Simulation summary

Formula, Space group, Case, Method, Theoretical bandgap energy [eV]
MgCdSTe(11-20) surface, R3m, 6.5 Å film, HSE06, 2.66
HfFeAuSi2, I-4m2, -, r²SCAN, 0.00
Ta2Cr2O11, R-3m, "free-standing 2D crystal, 1 layer", HSE06+D3, 3.26
FeAl2Cd4, C2/m, -, PBEsol, 0.00